Compound & System & Method & Remark & Gibbs energy of the product complex relative to the separated reactants (25 °C) [kJ/mol] \\
\hline
the aqueous cleavage of the Hf-O bond of Hf(OH)3-OSi(OH)3 (a cluster model of a silicate of Hf) by F⁻ & 3 further explicit waters, etchant at 1 mol/L, a path on which the metal first binds the new group & LC-ωPBE-D3(BJ)/SMD//B3LYP-D4 & this method missed its lab check; includes the metal's uptake of water; the metal may hold too few waters; forms with a further bridge, which can be much lower, were left out & -40.8 \\
aqueous cleavage of the Si-N bond of Si(NH2)2F-NHSiH3 (a cluster model of silicon nitride) by H2O2 (keeping its O-O bond) & 1 M etchant, 3 more waters treated explicitly, associative channel & ωB97M-V/SMD//B3LYP-D4 & this method missed its lab check & -31.2 \\
attack of aqueous HF$_{2}$⁻ on SiGe beneath its native oxide (modeled by the Si(OSiH$_{3}$)$_{3}$-GeH$_{3}$ cluster) with rupture of the Si–Ge bond & 1 M etchant, 3 more waters treated explicitly, associative channel & r²SCAN-D4/SMD//B3LYP-D4 & this method missed its lab check & -93.2 \\
Ti–O bond cleavage by HCl in the titanium silicate cluster model Ti(OH)$_{3}$-OSi(OH)$_{3}$ in aqueous solution & 3 extra explicit H2O, [preassociated etchant] = 1 M, via initial coordination of the entering group to the metal & ωB97M-V/C-PCM//B3LYP-D4 & this method missed its lab check; includes the metal's uptake of water; the metal may hold too few waters; forms with a further bridge, which can be much lower, were left out & 13.0 \\
the aqueous cleavage of the Si-N bond of Si(OH)2F-NHSiH3 (a cluster model of silicon nitride) by HF2⁻ & 3 further explicit waters, etchant at 1 mol/L, associative path & PBE0-D3(BJ)/SMD//B3LYP-D4 & this method missed its lab check & -31.4 \\
scission of the Si-N bond of Si(OH)$_{3}$-NHSiF$_{3}$ (a Si3N4 model cluster) by OH⁻ in aqueous solution & 1 M etchant, 3 more waters treated explicitly, associative channel & ωB97M-V/C-PCM//B3LYP-D4 & this method missed its lab check & -43.4 \\
aqueous cleavage of the Si-N bond of Si(OPO(OH)2)(OH)2-NHSiH3 (a cluster model of nitride in phosphoric acid) by acid hydrolysis with H3O⁺ & 1 M etchant, 3 more waters treated explicitly, associative channel & r²SCAN-D4/SMD//B3LYP-D4 & this method missed its lab check & -57.4 \\
Ge–O scission in Ge(OH)$_{3}$-OH by HF$_{2}$⁻(aq) & 1 M etchant, 3 more waters treated explicitly, associative channel & ωB97M-V/C-PCM//B3LYP-D4 & this method missed its lab check & -22.3 \\
the aqueous cleavage of the Y-O bond of Y(OH)2(H2O)-OSi(OH)3 (a cluster model of a silicate of Y) by HF & 3 further explicit waters, etchant at 1 mol/L, a path on which the metal first binds the new group & LC-ωPBE-D3(BJ)/SMD//B3LYP-D4 & this method missed its lab check; includes the metal's uptake of water; the metal may hold too few waters; forms with a further bridge, which can be much lower, were left out & -79.8 \\
the aqueous cleavage of the Ge-Si bond of Ge(OH)3-SiH3 (a cluster model of SiGe) by HF2⁻ & 3 further explicit waters, etchant at 1 mol/L, associative path & r²SCAN-D4/SMD//B3LYP-D4 & this method missed its lab check & -7.1 \\
Si–Si bond cleavage in the silicon cluster model Si(OH)$_{3}$-SiH$_{3}$ by aqueous HO$_{2}$⁻ with the O–O bond left intact & 1 M etchant, 3 more waters treated explicitly, associative channel & r²SCAN-D4/SMD//B3LYP-D4 & this method missed its lab check & -96.7 \\
Ti(OH)$_{3}$-NH$_{2}$ + H$_{3}$PO$_{4}$ reaction in water (Ti–N cleavage, cluster model of an oxidized Ti nitride surface) & explicit solvation by 3 further H2O, 1 mol dm⁻³ etchant, mechanism in which the metal first coordinates the new ligand & LC-ωPBE-D3(BJ)/SMD//B3LYP-D4 & this method missed its lab check; includes the metal's uptake of water; the metal may hold too few waters & -53.9 \\
the aqueous cleavage of the Si-N bond of Si(NH2)3-NHSi(OH)3 (a cluster model of silicon nitride) by water (helped by H3PO4) & 3 further explicit waters, etchant at 1 mol/L, associative path & ωB97M-V/C-PCM//B3LYP-D4 & this method missed its lab check & -92.6 \\
aqueous In-P scission with HF as the etching species (InCl$_{2}$(H$_{2}$O)-PH$_{2}$ cluster for InP) & explicit solvation by 3 further H2O, 1 mol dm⁻³ etchant, mechanism in which the metal first coordinates the new ligand & ωB97M-V/C-PCM//B3LYP-D4 & this method missed its lab check; includes the metal's uptake of water; the metal may hold too few waters & -9.7 \\
Ge–Si bond cleavage in Ge(SiH$_{3}$)(OH)$_{2}$-SiH$_{3}$ (a cluster model of SiGe) by HF$_{2}$⁻ in aqueous solution & no further explicit waters, etchant at 1 mol/L, associative path & DLPNO-CCSD(T)/CBS//B3LYP-D4 plus ωB97M-V/SMD solvation & this method missed its lab check; with so few waters the separated reactants lie too high, so the etchant seems too reactive & -28.2 \\